Simulation summary

r2SCAN+rVV10 run on CuBiS₂ (R3̄m) finished: mean electron effective mass = 0.29 m_e
r2SCAN+rVV10 run on C₁₄H₁₈Br₂N₂Pd (P1̄) finished: mean electron effective mass = 14.00 m_e
r2SCAN+rVV10 run on Pb₃TlBr₇ (C2/m) finished: mean electron effective mass = 0.57 m_e
r²SCAN run on Cu₂Y₂O₂SeS (P4mm) finished: mean electron effective mass = 0.38 m_e
r2SCAN+rVV10 run on NaCuUTe3 (Cmcm) finished: mean electron effective mass = 2.30 m_e
r²SCAN run on LuB₃H₁₂ (Fm3̄c) finished: mean electron effective mass = 0.69 m_e
r2SCAN+rVV10 run on BiCe₂Rb₃Se₆ (C2/m) finished: mean electron effective mass = 31.00 m_e
r2SCAN+U+rVV10 run on MnNa₂KCl₆ (P1) finished: mean electron effective mass = 16.00 m_e
r2SCAN+rVV10 run on calcium chloride iodide (CaICl) (C2/m) finished: mean electron effective mass = 1.20 m_e
r2SCAN+U run on NiAg₄TeO₆ (P1̄) finished: mean electron effective mass = 0.41 m_e
r²SCAN run on ScBiSr₂O₆ (R3̄) finished: mean electron effective mass = 0.66 m_e
r2SCAN+rVV10 run on ScYI₆ (C2) finished: mean electron effective mass = 1.80 m_e
r²SCAN run on Ca3Be2(HPO4)2(PO4)2·4H2O (P21/c) finished: mean electron effective mass = 0.52 m_e
r2SCAN+U+rVV10 run on CrKRb₂I₆ (R3̄) finished: mean electron effective mass = 1.80 m_e
r2SCAN+rVV10 run on MoWTeSe₃ (P3m1) finished: mean electron effective mass = 0.78 m_e
r²SCAN run on TiK₄O₄ (P1̄) finished: mean electron effective mass = 0.63 m_e